Crystal, Symmetry, Theory, Theoretical least direct gap [eV], measured
orthorhombic barium chromate (BaCrO4), No. 62, PBE0, 5.35, band gap = 2.63 eV
monoclinic BaGa2Si2O8, No. 15, PBE0, 6.75, -